First-principles data

otherwise H-terminated 1 ML Ge on Si(001)-(2×1), reaction C2H5* → H* + C2H4(g) (β-hydride elimination; the group's β H atom goes to the Ge atom that bore the alkyl) at the two atoms of one dimer (Ge-C2H5 and Ge-H), 2.36 nm² simulation cell by rev-vdW-DF2//r²SCAN+rVV10 (remark: not checked against measurements) => reaction energy (to the separated products) 1.40 eV
wurtzite-type AlN with zinc substituted on 8.33% and titanium on 8.33% of the cation sites, zero stress, single Al40Zn4Ti4N48 SQS, homogeneous polarization switching via the nonpolar h-BN-like phase by r²SCAN+rVV10 (remark: this method missed its lab check; real films switch at far lower fields) => intrinsic coercive field from the path's steepest slope (forward) 24.6 MV/cm, intrinsic coercive field from the path's steepest slope (backward) 23.6 MV/cm
Al–Ge pair (neutral atoms, isolated), most stable electronic state found, E = 0 for the dissociated atoms by scalar-relativistic LDA (remark: not checked against measurements) => interaction energy (0.2 Å apart) 7939.4 eV, interaction energy (0.25 Å apart) 4982.8 eV, interaction energy (0.3 Å apart) 3256.6 eV, interaction energy (0.35 Å apart) 2199.9 eV, interaction energy (0.4 Å apart) 1533.8 eV, interaction energy (0.45 Å apart) 1105.6 eV
gaseous MoCpCl⁻, doublet, anion of: chloro(cyclopentadienyl)molybdenum by ωB97X-D3(BJ) => zero-point energy 2.269 eV